When the aqueous cleavage of the Si-Br bond of Si(SiH3)3-Br (a cluster model of silicon after a halogen's etch) by HF2⁻ (no further explicit waters, etchant at 1 mol/L, associative path) is calculated with PBE0-D3(BJ)/SMD//B3LYP-D4 (remark: this method missed its lab check; rough, as its top isn't a saddle; with so few waters the barrier may be far off), the Gibbs energy of activation at 25 °C taken as the largest increase from the reactants or any preceding minimum is 31.1 kJ/mol and the log₁₀(k_TST/s⁻¹) per bond (25 °C, [etchant] = 1 M) is 7.3.
When the metathesis reaction Ti(CH3)Cl3(g) + SiH3N(CH3)2(g) → Ti(N(CH3)2)(CH3)Cl2(g) + SiH3Cl(g) is calculated with ωB97X-D3(BJ), the Ti–Cl bond distance (reacting bond, first reactant) is 2.17 Å, the Mayer's bond order for the reacting titanium-chlorine bond in the first-listed reactant is 1.15, the Hirshfeld atomic charge on titanium in reactant 1 is 0.45 e, the separation between the Si and N atoms of the second reactant's reacting bond is 1.72 Å, the Mayer bond order (MBO) of the reactive Si–N bond in the second reactant is 1.11 and the Hirshfeld (stockholder) charge of silicon in the second reactant is 0.34 e.
When gaseous Zn(NEtMe)2 (name: bis(ethylmethylamido)zinc) is calculated with binary-encounter-Bethe (BEB) theory on Hartree-Fock orbitals with an ωB97M-V threshold (remark: this method missed its lab check), the maximum total ionisation cross section by electron impact is 23.8 Å².
When the removal of one surface atom as Ni(g) on (010) face of orthorhombic NiSi (Pnma, b shortest), initially bare, with oxygen adsorbed at an areal density of 28.3 atoms nm⁻² (1.13 nm² cell) is calculated with rev-vdW-DF2//r2SCAN+rVV10 (remark: not checked against measurements; a rebuilt layer, which a real surface needn't reach; an upper bound; r2SCAN+rVV10's magnetism here may be an artefact; the starting surface has a lower form), the energy required for removal at the least strongly held site found, any ligands being taken from the surface is 5.00 eV.
We ran r²SCAN on the Ga_As-V_As complex in zinc blende GaAs (charge +1) and found that its Bader atomic charge at a single Ga site (distance to defect centre: 1.4 Å) is 0.23 e, its Bader atomic charge at a single Ga site (distance to defect centre: 1.6 Å) is 0.09 e, its mean Bader charge on 2 Ga atoms at 3.2 Å from the defect centre is 0.61 e, its mean Bader charge on 2 Ga atoms at 3.4 Å from the defect centre is 0.42 e, its mean Bader charge on 2 As atoms at 3.4 Å from the defect centre is -0.66 e and its mean Bader charge on 2 As atoms at 3.5 Å from the defect centre is -0.65 e.
When a surface O atom (bonded to 3 Hf, and to Hf of the adsorbate; 1.2 Å below the adsorbate-free surface's top heavy atom) beside the adsorbed product of the step O-Hf(NEtMe)3* + O → O-Hf(NEtMe)2(NMeCHMe)* + OH (earlier: Hf(NEtMe)4 binds at O-H and loses NEtMe as HNEtMe) on hydroxylated (-111) surface of monoclinic HfO2 with 2.3 terminal and 2.3 bridging OH groups per nm² (coverage 0.76 per nm²) is calculated with r2SCAN ΔSCF on r2SCAN+rVV10 geometries (remark: its lab check passed, but had no case like this; the product may have lower forms), the O 1s core-level binding energy (CLBE, from the surface's pre-adsorption vacuum level, aligned to one measured peak) is 535.13 eV, the ΔEB(O 1s) relative to the substrate line is -0.07 eV, the O 1s initial-state shift vs. the substrate line is 0.00 eV and the final-state contribution to the O 1s core-level shift relative to the substrate peak is -0.07 eV.
When vacancy-assisted Mn migration in TaN [P-6m2] (on N's site, paired with a vacancy of N) is calculated with optB86b-vdW on r2SCAN geometries (remark: not checked against measurements; activation energies built on it missed their lab check), the barrier to migration parallel to the (001) plane is 3.77 eV and the highest saddle-point energy for solute jumps, relative to the most stable solute–vacancy pair is 2.77 eV.
When the aqueous oxidation of the Ga-As bond of Ga(OH)2(H2O)-AsH2 (a cluster model of GaAs) by H2O2 (3 further explicit waters, etchant at 1 mol/L, multistep oxidation) is calculated with ωB97M-V/SMD//B3LYP-D4 (remark: this method missed its lab check; probably too high, as this functional overestimates saddles with a long O-O bond; includes the metal's uptake of water; the metal may hold too few waters), the electronic energy of the second transition state relative to the separated reactants (Ga-O forms, As-O forms, Ga-As breaks and O-O breaks) is 54.6 kJ/mol.
We ran HSE06 on r2SCAN geometries on an O atom (bonded to 1 In and 2 Ga; 2.93 Å from the defect) at interstitial H (charge +1; as a hydroxyl; nearest metals Ga at 2.5 Å, In at 2.6 Å, In at 2.8 Å, In at 3.1 Å and In at 3.3 Å) in amorphous indium gallium zinc oxide with an atomic ratio of In:Ga:Zn = 3:2:1 (remark: such values missed their lab check; a learned potential made the glass) and found that its C_Q (e²qQ/h) of ¹⁷O is 3.85 MHz.
When interstitial Al in zinc-blende BP [F-43m] (charge +2, 1 unpaired electron) is calculated with r²SCAN (remark: the force constants are rough; sensitive to a small gap between the defect's levels), the radial force constant kr between Al and each of its 4 nearest B neighbours is 8.8 eV/Å² and the radial force constant kr between Al and each of its 6 nearest P neighbours is 6.3 eV/Å².
We ran r²SCAN on an In atom (bonded to 4 O at 2.04 to 2.12 Å) (the higher in coupling of 2 such) in amorphous In2O3 (defect-free, quenched sample 7) (remark: such values missed their lab check, which had only other elements; a learned potential made the glass) and found that its nuclear quadrupole interaction constant C_Q(¹¹⁵In) is 259 MHz and its EFG tensor asymmetry is 0.79.
We ran ωB97M-V//ωB97X-D3(BJ) on the gas-phase dissociative electron attachment e⁻ + AlMe2(NC4H8) → AlMe(NC4H8) + CH3⁻ (ligand: pyrrolidino) (remark: not checked against measurements) and found that its thermochemical reaction threshold ΔE(0 K) is 3.65 eV.